Computed values

| Compound | System | Functional | Reacting Mo-C distance at the transition state [Å] | Reacting Mo-Ti distance at the transition state [Å] | Reacting C-Ti distance at the transition state [Å] |
|---|---|---|---|---|---|
| clean TiN(100) surface | reaction Mo(CO)6 → Mo(CO)5* + CO* at a full inhibitor layer of acetylacetone (enol) (bound by Hacac → C5H7O2* + ½ H2; 3.4 per nm²), less one molecule per cell,, surface cell area 1.78 nm² | r2SCAN+rVV10 | 2.39 | 3.36 | 2.20 |